## Sr5Ca2Sn3N2 [Cmmm]
r2SCAN meta-GGA results
mean Bader atomic volume of strontium: 20.7 Å³
mean Bader atomic volume of calcium: 15.9 Å³
mean Bader atomic volume of tin: 51.1 Å³
mean Bader atomic volume of nitrogen: 21.3 Å³

## WSeS [P-3m1]
r²SCAN+rVV10 results
mean Bader atomic volume of tungsten: 13.4 Å³
mean Bader atomic volume of selenium: 23.1 Å³
mean Bader atomic volume of sulfur: 21.5 Å³

## AlVO4 [I-4]
r2SCAN meta-GGA results
mean Bader atomic volume of aluminum: 3.6 Å³
mean Bader atomic volume of vanadium: 7.6 Å³
mean Bader atomic volume of oxygen: 19.8 Å³

## BaLaMg2Sn2 [P-3m1]
r2SCAN meta-GGA results
mean Bader atomic volume of barium: 31.7 Å³
mean Bader atomic volume of lanthanum: 26.8 Å³
mean Bader atomic volume of magnesium: 10.3 Å³
mean Bader atomic volume of tin: 54.2 Å³

## Sr2Au6Zn3 [R-3c]
r2SCAN meta-GGA results
mean Bader atomic volume of strontium: 18.2 Å³
mean Bader atomic volume of gold: 24.7 Å³
mean Bader atomic volume of zinc: 13.6 Å³

## LiCaCoH6 [F-43m]
r2SCAN meta-GGA results
mean Bader atomic volume of lithium: 3.9 Å³
mean Bader atomic volume of calcium: 12.3 Å³
mean Bader atomic volume of cobalt: 11.3 Å³
mean Bader atomic volume of hydrogen: 8.2 Å³

## Ag6MgF12 [R-3]
r2SCAN meta-GGA results
mean Bader atomic volume of silver: 16.8 Å³
mean Bader atomic volume of magnesium: 4.5 Å³
mean Bader atomic volume of fluorine: 13.5 Å³

## NbWMo [Fmm2]
r2SCAN meta-GGA results
mean Bader atomic volume of niobium: 15.2 Å³
mean Bader atomic volume of tungsten: 17.6 Å³
mean Bader atomic volume of molybdenum: 16.5 Å³